DFT results

At the r2SCANh level, Ag7As8CuO32Sr8 (#35) shows a V/N of 15.0 A^3/atom.